Computed values

interstitial hydrogen near the interfaces of a HfO₂/SiO₂ bilayer dielectric on Si(110), 2.3 Å into the amorphous HfO2 from interface 3, the second interface of SiO2 with HfO2, bonded to 1 O at charge +1, bonded to 3 Hf at charge -1
functional: HISS
remark: one site in one model; one charge is only metastable; the same calculation in HSE06 missed its lab check
thermodynamic transition level ε(0/-1) relative to the Si valence band maximum: -0.29 eV

interstitial H near the interface of SiO2 on Si(110), 5.2 Å into the amorphous SiO2 from interface 2, bonded to 1 O at charge +1, bonded to 1 Si at charge -1
functional: DFT-r2SCAN
remark: one site in one model; one charge is only metastable; a lower state of another sort isn't counted; the same calculation in HSE06 missed its lab check
thermodynamic transition level ε(+1/0) relative to the Si valence band maximum: 1.27 eV